Calculated properties

[PBEsol] Li2CdGeS4 in I-42m: c33 = 50.99 GPa, c44 = 19.40 GPa, Hill-averaged Poisson ratio = 0.328, polycrystalline P-wave velocity = 4.558 km s⁻¹, speed of sound (shear waves, polycrystal) = 2.307 km s⁻¹, θ_D from the mean sound velocity = 279.4 K
[WC] trigonal ScInTe2 in P-3m1, no. 164: formation enthalpy = -0.85 eV/atom